First-principles data

Crystal & System & Method & Remark & Result \\
\hline
wurtzite Al$_{0.67}$Sc$_{0.33}$N alloyed with B at 12.5% of the cation sites & zero stress, one Al$_{26}$Sc$_{16}$B$_6$N$_{48}$ SQS supercell, coherent switching path through the planar layered-hexagonal structure & LDA & not checked against measurements & polarization switching barrier 148.4 meV per formula unit; energy offset of the reversed-polarization state from the starting state, without dopant migration 36.8 meV per formula unit \\
hexagonal wurtzite AlN & (0001) thin film, +3% epitaxial strain, lowest unconstrained path found for ferroelectric switching of 48 f.u. & LDA & not checked against measurements & polarization switching barrier 80.9 meV per formula unit \\
ZrO$_2$ (Pca2₁) doped with Ce at 6.25% of the cation sublattice & biaxially strained (-1%) (111) film, single Zr$_{30}$Ce$_2$O$_{64}$ SQS, coherent polarization reversal through the tetragonal structure & r²SCAN+rVV10 & not checked against measurements & polarization switching barrier 35.4 meV per formula unit; energy offset of the reversed-polarization state from the starting state, without dopant migration 5.1 meV per formula unit; spontaneous polarization P$_s$ (half the switched charge along c) 53.1 μC/cm2; out-of-plane component of the spontaneous polarization (P$_s$) 31.3 μC/cm2 \\
wurtzite AlN with Zn on 8.33% of the cation sites and Hf on 8.33% of the cation sites & stress-free, one quasi-random Al40Zn4Hf4N48 cell, lowest unconstrained path found for polarization reversal in 48 formula units & LDA & not checked against measurements & polarization switching barrier 83.7 meV per formula unit \\
ferroelectric orthorhombic (Pca2_1) ZrO$_2$ with 4.69% uncompensated oxygen vacancies (per O site) & unclamped Zr$_{32}$O$_{61}$ supercell, homogeneous polarization inversion via centrosymmetric Pbcm, O shifting across the cation planes & r²SCAN+rVV10 & not checked against measurements & polarization switching barrier 98.3 meV per formula unit; energy offset of the reversed-polarization state from the starting state, without dopant migration 2.0 meV per formula unit; spontaneous polarization P$_s$ (half the switched charge along c) 63.3 μC/cm2 \\
wurtzite AlN alloyed with B at 4.17% of the cation sites & (0001)-oriented film at -3% biaxial strain, single Al$_{46}$B$_2$N$_{48}$ special quasirandom structure, lowest unconstrained polarization-switching path found for 48 formula units & LDA & not checked against measurements & polarization switching barrier 100.3 meV per formula unit \\
Zn-doped wurtzite Al$_{0.75}$Sc$_{0.25}$N with 6.25% cation substitution and compensating N vacancies on 2.08% of N sites & zero stress, one Al$_{33}$Sc$_{12}$Zn$_3$N$_{47}$ SQS supercell, coherent switching path through the planar layered-hexagonal structure & LDA & not checked against measurements & polarization switching barrier 85.3 meV per formula unit; energy offset of the reversed-polarization state from the starting state, without dopant migration 19.7 meV per formula unit \\
polar orthorhombic HfO$_2$ (space group 29) with cation-site Ca at 3.12% and compensating O vacancies on 1.56% of the O sublattice & (111) film, +1% biaxial strain, Hf$_{31}$CaO$_{63}$ SQS cell, homogeneous polarization switching via Pbcm with O crossing the cation planes & HSE06 on r²SCAN+rVV10 geometries & not checked against measurements & polarization switching barrier 193.9 meV per formula unit \\
Al$_{0.67}$Sc$_{0.33}$N (wurtzite), O content 6.25% of anion sites, compensating cation vacancies 2.08% of cation sites & zero stress, one Al$_{31}$Sc$_{16}$N$_{45}$O$_3$ SQS supercell, coherent switching path through the planar layered-hexagonal structure & LDA & not checked against measurements & polarization switching barrier 55.5 meV per formula unit; energy offset of the reversed-polarization state from the starting state, without dopant migration 8.4 meV per formula unit \\
Hf$_{0.5}$Zr$_{0.5}$O$_2$, polar orthorhombic phase (Pca21) & (111) thin film, in-plane biaxial strain -2%, one Hf$_{16}$Zr$_{16}$O$_{64}$ quasirandom supercell, homogeneous ferroelectric switching along the polar/spacer layer-exchange path & LDA & not checked against measurements & polarization switching barrier 46.1 meV per formula unit; spontaneous polarization P$_s$ (half the switched charge along c) 60.3 μC/cm2 \\
FE o-phase ZrO$_2$ (Pca2_1) containing substitutional La (12.5% of cations, filling adjacent bc cation planes in turn) and compensating O vacancies (3.12% of O sites) & mechanically free, Zr$_{28}$La$_4$O$_{62}$ cell, lowest of the unconstrained pathways found for reversing the polarization of 32 formula units & HSE06 on r²SCAN+rVV10 geometries & not checked against measurements; a more distorted form of the stress-free polar phase is lower & polarization switching barrier 66.6 meV per formula unit \\
HfO$_2$, polar orthorhombic phase (Pca21) & +2% biaxially strained (001) film, homogeneous polarization reversal along the T-phase path & PBEsol & not checked against measurements; the tetragonal structure is no minimum here, so the path may pass by others & polarization switching barrier 81.0 meV per formula unit; spontaneous polarization P$_s$ (half the switched charge along c) 47.1 μC/cm2 \\
wurtzite GaN alloyed with Sc at 58.3% of the cation sites & zero stress, one Sc$_{28}$Ga$_{20}$N$_{48}$ SQS supercell, coherent switching path through the planar layered-hexagonal structure & r²SCAN+rVV10 & not checked against measurements & polarization switching barrier 31.7 meV per formula unit; energy offset of the reversed-polarization state from the starting state, without dopant migration 2.5 meV per formula unit \\
Hf$_{0.5}$Zr$_{0.5}$O$_2$ (Pca2₁) doped with Ge at 6.25% of the cation sublattice & (001) film, +1% biaxial strain, Hf$_{15}$Zr$_{15}$Ge$_2$O$_{64}$ SQS cell, homogeneous polarization switching via Pbcm with O crossing the cation planes & HSE06 on r²SCAN+rVV10 geometries & not checked against measurements & polarization switching barrier 222.8 meV per formula unit \\
polar orthorhombic HfO$_2$ (space group 29) with cation-site Sr at 3.12% and compensating O vacancies on 1.56% of the O sublattice & (001)-oriented film at 0% biaxial strain, single Hf$_{31}$SrO$_{63}$ special quasirandom structure, lowest unconstrained polarization-switching path found for 32 formula units & r²SCAN & not checked against measurements & polarization switching barrier 36.9 meV per formula unit \\
wurtzite GaN with Mg on 25% of the cation sites and Nb on 12.5% of the cation sites & stress-free, one quasi-random Ga30Mg12Nb6N48 cell, uniform polarization reversal through the layered hexagonal structure & LDA & not checked against measurements & polarization switching barrier 189.5 meV per formula unit; energy offset of the reversed-polarization state from the starting state, without dopant migration 1.0 meV per formula unit; spontaneous polarization P$_s$ (half the switched charge along c) 127.0 μC/cm2 \\